Computed values

- YZnAsO in R-3m, (11-20) surface, 3.9 Å film: PBEsol valence band maximum below the vacuum level 4.75 eV